Simulation summary

| Crystal | Theory | Remark | Result |
|---|---|---|---|
| amorphous 25Al$_{2}$O$_{3}$·37.5HfO$_{2}$·37.5SiO$_{2}$ | r2SCAN+rVV10 | a learned potential made the glass | average Z*(Al) 2.87 e; average Z*(Hf) 4.47 e; average Z*(O) -1.95 e; average Z*(Si) 3.37 e |
| amorphous 56.2In$_{2}$O$_{3}$·43.8MgO | r2SCAN+rVV10 | a learned potential made the glass | average Z*(In) 3.17 e; average Z*(Mg) 2.05 e; average Z*(O) -2.10 e |
| amorphous La$_{0.58}$Hf$_{0.42}$O$_{1.041}$N$_{0.446}$ | r2SCAN+rVV10 | a learned potential made the glass | average Z*(Hf) 4.45 e; average Z*(La) 4.13 e; average Z*(N) -3.26 e; average Z*(O) -2.71 e |
| amorphous Si53Al47 oxynitride with 37% N | r2SCAN+rVV10 | a learned potential made the glass | average Z*(Al) 2.76 e; average Z*(N) -2.22 e; average Z*(O) -1.88 e; average Z*(Si) 3.19 e |